compound; case; method; remark; long-range migration barrier from the deepest site (charge +1) [eV]
H interstitial in amorphous In-Ga-Zn-O (In:Ga:Zn = 3:1:2); 168-atom sample no. 3; HSE06; "a learned potential made the glass; the activation energy is too high, to judge by measurements; corrected for the glass's own relaxation"; 1.35
H interstitial in amorphous In-Sn-Zn-O (In:Sn:Zn = 1:1:1); 150-atom sample no. 1; DD-PBE0; "a learned potential made the glass; the activation energy is too high, to judge by measurements on In-Ga-Zn oxides"; 1.65